First-principles data

| compound | space group | theory | resistivity at 300 K [μΩ cm] |
|---|---|---|---|
| Ti3C2N | Immm | r2SCAN | 13.2 |
| YRhSn | P-62m | PBEsol | 58.4 |